{"formula": "WSO6", "sg": "R-3, #148", "xc": "GW (G₀W₀@PBE)", "theoretical band gap [eV]": 2.93}
{"formula": "TiCoCuAl(110) surface", "sg": "P4mm, #99", "case": "4.0 Å thick film", "xc": "DFT-PBE", "density of states within about 0.2 eV of the Fermi level [states/eV per atom]": 0.861}